Simulation summary

tetragonal LuTcO₅ (No. 82)
functional: r2SCAN+rVV10
magnetic moment: 0.0 μB/atom

orthorhombic LaRh (No. 63)
functional: GGA-PBE
magnetic moment: 0.0 μB/atom

monoclinic NaMgSbO₄ (No. 7)
functional: r²SCAN
magnetic moment: 0.0 μB/atom

Li2NiO2 (P-3m1)
functional: r²SCAN
magnetic moment: 0.0 μB/atom

orthorhombic TcCoAl₄ (No. 22)
functional: r²SCAN
magnetic moment: 0.0 μB/atom

monoclinic AsTe₃ (No. 5)
functional: r2SCAN+rVV10
magnetic moment: 0.0 μB/atom

rhombohedral ScAl₂Te₄ (No. 166)
functional: r2SCAN+rVV10
magnetic moment: 0.0 μB/atom

rhombohedral CsPaO₃ (No. 148)
functional: r2SCAN+rVV10
magnetic moment: 0.0 μB/atom